Computed values

When an O atom (bonded to 1 In, 1 Ga and 1 Zn at 1.83 to 2.15 Å) in amorphous InGaZnO₄ quenched at 3 K/ps (pristine, quenched model 7) is calculated with DFT-r2SCAN (remark: such values missed their lab check; a learned potential made the glass), the ¹⁷O NMR quadrupolar coupling parameter C_Q is 4.27 MHz and the asymmetry parameter of the nuclear quadrupole interaction is 0.50.